Mg2SiSn (I4/mmm)
functional: r2SCAN meta-GGA
ρλ perpendicular to the c-axis: 7.552 10⁻¹⁶ Ω m²
ρ0 × λ (∥ c): 11.44 10⁻¹⁶ Ω m²

tetragonal ScRuZn2 (I4/mmm), with the lattice vectors of YRuZn2
functional: DFT (PBEsol)
ρλ perpendicular to the c-axis: 11.12 10⁻¹⁶ Ω m²
ρ0 × λ (∥ c): 16.82 10⁻¹⁶ Ω m²